Computed values

Task: estimate the PBEsol on r2SCAN+rVV10 geometries result for a (110)-oriented SrTiO₃/BaZrO₃ perovskite superlattice (3 and 1 cation planes in turn, stress-free, space group Pmc21, pseudocubic axes a ≤ b) (remark: not checked against measurements).
Answer: average Born effective charge of Sr along the a axis 2.54 e, site-averaged b-axis Born effective charge of strontium 2.54 e, Born effective charge along c averaged over all Sr ions 2.60 e, average Born effective charge of Ba along the a axis 2.76 e, site-averaged b-axis Born effective charge of barium 2.76 e and Born effective charge along c averaged over all Ba ions 2.77 e